free-standing (112) slab of tetragonal (P42/nmc) Hf0.5Zr0.5O2 with 8 cation layers, Miller indices referred to a 3.6 × 3.6 × 5.2 Å cell, alternating Hf and Zr planes, 1 O replaced by NH per 37 Å² cell on each surface by one-shot HSE06 on r2SCAN+rVV10 orbitals and geometries (remark: not checked against measurements; it may have no barrier to the lower form; sensitive to the arrangement of H; only metastable; the k-mesh can miss a band edge) → ionization energy averaged over both surfaces 6.65 eV, χ (mean of both faces) 1.34 eV, calculated energy band gap (counting any surface states) 5.3 eV
freestanding ZrO2 membrane with (100) faces and 6 cation layers, derived from the centrosymmetric Pbcn polymorph, indexing cell 5.0 Å × 5.6 Å × 5.2 Å, HF uptake of 1 per 29 Å² per side by r2SCAN+rVV10 (remark: the same calculation in HSE06 missed its lab check; the Pbcn crystal isn't quite a minimum; sensitive to the arrangement of H; the k-mesh can miss a band edge) → E_vac − E_VBM(bulk) averaged over both surfaces 8.46 eV